Computed values

| crystal | symmetry | functional | remark | formation enthalpy [eV/atom] |
|---|---|---|---|---|
| Rb2CaSnO4 | P2/m, #10 | mBEEF | - | -2.07 |
| KNaTeBr6 | P312, #149 | GGA-PBEsol | - | -1.09 |
| CdZn3O4 | R-3m, #166 | SCAN | doubtful: it includes the strain energy of another functional's geometry | -1.44 |
| ScHf3Zr2 | P-62m, #189 | LDA | doubtful: it includes the strain energy of another functional's geometry | 0.01 |
| In4AlP4Sb | R3m | PET-OMat-S (machine-learned potential) | - | -0.23 |
| Ta2V2GeSi | P4mm, #99 | LDA | doubtful: it includes the strain energy of another functional's geometry | -0.50 |
| BaLu2O4 | Fd-3m, #227 | MACE-MPA-0 (machine-learned potential) | - | -3.48 |
| Al4PBiSb2 | R3m | PET-MAD-S 1.6 (machine-learned potential) | - | -0.24 |
| LiGaS2 | I-42d, #122 | MACE-MPA-0 (machine-learned potential) | - | -1.04 |
| Cd2Be2STe3 | P3m1, #156 | HSE06 | - | -0.42 |
| HfTa2 | P-62m, #189 | LDA | doubtful: it includes the strain energy of another functional's geometry | 0.32 |
| NaLiAgP | F-43m | GGA-PBEsol | - | -0.29 |
| Rb2Ag2ThS4 | C2/m, #12 | r2SCAN+D4 | doubtful: it includes the strain energy of another functional's geometry | -1.42 |
| MgCd5S4TeSe | Cm, #8 | r²SCAN | - | -0.87 |
| CuAgZnSnS4 | I-4 | GGA-PBEsol | - | -0.44 |
| MgTl2Se4 | P-42m | GGA-PBEsol | - | -0.43 |
| SrCaSc4O8 | F-43m, #216 | GGA-PBEsol | - | -3.43 |
| Y2AuCu | Amm2 | GGA-PBEsol | - | -0.57 |
| ScVB4 | P6/mmm | HSE06 | doubtful: it includes the strain energy of another functional's geometry | -0.90 |
| NaTiSe2 | I-4m2 | HSE06 | - | -1.16 |
| La2PdAl6 | P-3m1, #164 | HSE06 | doubtful: it includes the strain energy of another functional's geometry | -0.62 |
| BeCd2Zn2Te5 | Imm2, #44 | PET-MAD-S 1.6 (machine-learned potential) | - | -0.54 |
| Mg2Ga2S2Se3 | P-3m1, #164 | r2SCAN+D3(BJ) | - | -1.18 |
| NaLi2Nb3O6 | Cm, #8 | HSE06 | - | -2.44 |